Q: What does RPBE//r²SCAN+rVV10 give for the reaction O-H* + SiHMe(OEt)2 → O-SiHMe(OEt)* + EtOH (first ligand exchange) on hydroxylated α-cristobalite SiO<sub>2</sub>(101) (single silanols, 4.9 OH/nm²) (1.63 nm² cell) (remark: not checked against measurements)?
A: The ΔE<sub>ads</sub> of the pre-reaction complex (negative when bound) is 0.09 eV, the net energy change from isolated reactants to isolated products is -0.12 eV, the reaction energy from separated reactants to separated products at the most favorable site found is -0.14 eV, the ΔE (separated reactants → adsorbed products, before desorption) is 0.00 eV and the E<sub>des</sub> of the gas-phase product is -0.12 eV.

Q: What does HSE06-D3(BJ)//r²SCAN+rVV10 give for the etch step I(g) → I (on its neighbour Ge), with the surface's Ge-Ge parted (the first reaction of I• near the Ge-Ge back bond of (*Ge)GeI3; once the site has reacted with 2 HI) on Ge(111):H with one H per top Ge (1.25 nm² cell) (remark: not checked against measurements; without the halogen atom's spin-orbit coupling)?
A: The ΔE<sub>ads</sub> before reaction (negative if bound) is -0.74 eV.

Q: What does HSE06-D3(BJ)//r²SCAN+rVV10 with a CCSD(T) cluster correction give for the etch step (*Si)(*SiH)2Si(OCH3) + H2O(g) → (*Si)(*SiH)Si(OCH3)(OH) + *SiH2 (H2O breaking the Si-Si chain bond) on H/Si(110) at a coverage of one H on every top-layer Si atom (1.25 nm² cell) (remark: not checked against measurements)?
A: The ΔE<sub>ads</sub> prior to reaction (< 0 when bound) is -0.17 eV and the relative energy of the product (separated reactants = 0) is 0.33 eV.